rVV10 predicts that P₂Se₃S [#8] has a formation energy per atom of 0.02 eV atom⁻¹.